{"formula": "WMo3C4", "sg": "P63/mmc, no. 194", "case": "sulfur-on-carbon substitution (S_C) (next to 6 Mo), sublattice concentration 1/16", "xc": "PBE", "mean density of states in a window of roughly ±0.4 eV centred on EF [states/eV per atom]": 0.327}
{"formula": "SrZn2Sb2", "sg": "P-3m1, no. 164", "case": "neutral antimony vacancy (V_Sb), cell size N_atoms = 30", "xc": "PBE+D3", "mean density of states in a window of roughly ±0.4 eV centred on EF [states/eV per atom]": 0.139}